According to HISS, RhCoPd2As2 (P-4m2) has a calculated band gap Eg of 0.00 eV.